DFT results

Task: estimate the DFT-PBEsol result for Al2NO in R-3m.
Answer: energy of formation -1.25 eV per atom

Q: What does DFT (LDA) give for Hf3Ta3Ti2 in Immm (remark: doubtful: it includes the strain energy of another functional's geometry)?
A: The energy of formation is 0.18 eV per atom.

Task: estimate the MACE-MPA-0+D3(BJ) (machine-learned potential) result for K3BP2 in C2/c.
Answer: energy of formation -0.42 eV per atom

Task: estimate the DFT-PBEsol result for ZnTiMg in P4/nmm.
Answer: energy of formation -0.10 eV per atom

Task: estimate the SOGGA result for WPt3S8 in C2/m (remark: doubtful: it includes the strain energy of another functional's geometry).
Answer: energy of formation -0.38 eV per atom

Task: estimate the hybrid DFT (HSE06) result for SnIn2MgN4 in Pmm2.
Answer: energy of formation 0.00 eV per atom

Task: estimate the DFT-PBEsol result for LuZnPO in R-3m.
Answer: energy of formation -1.87 eV per atom

Task: estimate the hybrid DFT (HSE06) result for CuBGeS4 in I-4.
Answer: energy of formation -0.43 eV per atom

Q: What does DFT (r2SCAN) give for Mn6SSeTe4 in P3m1?
A: The energy of formation is -0.66 eV per atom.

Q: What does DFT-PBEsol give for NiW7 in I4/mmm?
A: The energy of formation is 0.14 eV per atom.

Task: estimate the SevenNet-l3i5 (machine-learned potential) result for Co2RhSc3Ge3 in Amm2.
Answer: energy of formation -0.81 eV per atom

Task: estimate the DFT-PBEsol result for AgTcF6 in R-3.
Answer: energy of formation -1.76 eV per atom

Q: What does HSE06+D3(BJ) give for Al3BN2Sb2 in Pm?
A: The energy of formation is -0.31 eV per atom.

Q: What does DFT-PBEsol give for NiZr2Si3 in Fmmm?
A: The energy of formation is -0.85 eV per atom.

Task: estimate the DFT (r2SCAN) result for AlScCuSe2Te2 in C2.
Answer: energy of formation -0.77 eV per atom

Q: What does DFT-PBEsol give for Pd2Mn in Pnma?
A: The energy of formation is -0.21 eV per atom.